Simulation summary

* Ti3Cu2Al4 in C2/m, (010) surface, 8.5 Å film: LDA work function φ 4.40 eV
* Ti₃Rh₂NiGaAl₂ in Amm2, #38, neutral missing Rh atom, 27-atom supercell: r2SCAN average outward displacement of the defect's nearest neighbors -0.007 Å, maximum host-atom displacement Δr_max 0.176 Å
* (100)-oriented orthorhombic YInO₃ surface, 8.7 Å thick film: MS0 calculated direct gap E_g,dir 2.290 eV
* (010)-oriented Ag₂GeSSe₂ surface in Cmc2₁, #36, 7.1 Å thick film: HSE06 electron affinity (EA) 4.09 eV
* Fe₃PtPd₂ intermetallic in Pmmm, #47, (110) facet, 8.7 Å thick film: BEEF-vdW density of states N(E) averaged over approximately E_F ± 0.2 eV 0.874 states/eV per atom, spin polarisation near the Fermi level -71.13 %, highest spin moment of any atom 3.066 Bohr magnetons
* Mg2ScPd in F-43m, (110) surface, 9.4 Å film: r2SCAN work function φ 3.53 eV
* ZrMnP (zirconium manganese phosphide) in Pnma, #62: HSE06 calculated E_gap 0.00 eV
* MgPd₃P (magnesium palladium phosphide), (010)-cut slab, film thickness ~8 Å, plane indexed on the ordered lattice, Li replacing the outermost Mg atoms: HISS+SOC density of states N(E) averaged over approximately E_F ± 0.2 eV 0.406 states/eV per atom
* L12 CrPt₃, Pt-site Cu, 1 out of 24: HISS density of states N(E) averaged over approximately E_F ± 0.4 eV 0.443 states/eV per atom, spin polarisation near the Fermi level 0.26 %, total magnetic moment per cell 32.39 Bohr magnetons, highest spin moment of any atom 3.470 Bohr magnetons
* CdHg2Te3 in Pm, Tl substituting for Hg (site 3 of 4), 1 in 8: optB88-vdW (remark: doubtful: it includes the strain energy of another functional's geometry) substitution energy E_sub 0.27 eV
* Ti₆Rh₇Al₁₆ intermetallic in Fm3̄m, #225, neutral Rh-on-Ti antisite defect, 29-atom supercell: HISS density of states N(E) averaged over approximately E_F ± 0.4 eV 0.271 states/eV per atom
* Y₄Co₂NiGa intermetallic in Pmm2, #25: WC (remark: doubtful: it includes the strain energy of another functional's geometry) mixing enthalpy with respect to Pmm2 Y₄Co₃Ga and Pmm2 Y₄Ni₃Ga 1.586 meV/atom
* wurtzite-stannite Cu₂CdSnS₄: GW (G0W0@r2SCAN) (remark: doubtful: the result may have an error that comes from the set-up or the analysis) calculated max. energy gap near E_F 0.363 eV [lab value: Cu2CdSnS4 (I-42m): band gap = 1.37 eV]
* HfPt₂S₂Se₄ in P3m1, #156: HSE06+D3(BJ) calculated max. energy gap near E_F 0.706 eV, calculated HOMO-LUMO energy gap ΔE_HL 0.706 eV
* Y₂Sc₂Ge₂N in I4/mmm, #139, neutral C interstitial defect, 35-atom supercell: r2SCAN+SOC density of states N(E) averaged over approximately E_F ± 0.4 eV 0.477 states/eV per atom
* V₅Ga₃ intermetallic in Fmmm, #69, neutral missing Ga atom (10-fold site), 32-atom supercell: r2SCAN average outward displacement of the defect's nearest neighbors -0.072 Å, maximum host-atom displacement Δr_max 0.155 Å
* Ge₂SiC in Pm, #6, Si-site Ga (next to 3 C), 1 out of 6: HSE06 density of states N(E) averaged over approximately E_F ± 0.4 eV 0.058 states/eV per atom
* Ga2Se2Te in I41md: r2SCAN+SOC calculated max. energy gap near E_F 1.958 eV, calculated HOMO-LUMO energy gap ΔE_HL 1.958 eV
* Mg2VO4 in Fd-3m, Hf substituting for V, 1 in 4: HSE06 density of states N(E) averaged over approximately E_F ± 0.4 eV 0.000 states/eV per atom, total magnetic moment per cell 3 Bohr magnetons, highest spin moment of any atom 0.816 Bohr magnetons
* Co₄Cu₅AgAl₄ intermetallic in P1̄, #2: PBEsol calculated E_gap 0.00 eV
* Sn2PtS6 in C2/m: HSE12s calculated E_gap 2.06 eV
* Ag₁₂AlGa₅ intermetallic in P6̄2m, #189: HSE06 calculated E_gap 0.00 eV
* CsCl-type NpAs in Pm-3m: PBEsol+SOC net spin moment 1.78 Bohr magnetons per atom
* PrSn₂ intermetallic in Cmmm, #65: r2SCAN V/N 27.7 Å³/atom
* Ba₂LaHfO₆ (barium lanthanum hafnium oxide) in C2/m, #12, Hf-site Zr, 1 out of 4: r2SCAN+D3(BJ)-ATM+SOC density of states N(E) averaged over approximately E_F ± 0.4 eV 0.843 states/eV per atom
* ScHfRhCo intermetallic in F4̄3m, #216, (110) facet, 8.9 Å thick film: HISS calculated E_gap 0.00 eV
* Mn₆Co₅Ni intermetallic in Immm, #71, (001) facet, 12.0 Å thick film: HSE06 (remark: doubtful: it includes the strain energy of another functional's geometry) surface energy γ 1.17 J/m²
* Ni₅Ge₂ (nickel germanide) in Cccm, #66: vdW-DF2 density of states N(E) averaged over approximately E_F ± 0.4 eV 0.698 states/eV per atom
* HfZrTiNi4As3P in Pm: r2SCAN mixing enthalpy with respect to Pm HfZrTiNi₄As₄ and Pm HfZrTiNi₄P₄ 4.204 meV/atom
* EuHBr in P4/nmm, (100) surface, 10.1 Å film: HISS ionization energy 4.33 eV
* Ti₅WRu₆ intermetallic in Immm, #71: LDA (remark: doubtful: it includes the strain energy of another functional's geometry) heat of formation -0.59 eV atom⁻¹
* beta-As₂Te₃ in R3̄m, #166: r2SCAN+rVV10 calculated max. energy gap near E_F 0.303 eV, calculated HOMO-LUMO energy gap ΔE_HL 0.303 eV [lab value: As2Te3 (amorphous): optical gap = 0.82 eV (298 K, Tauc extrapolation, quadratic law, optical absorption)]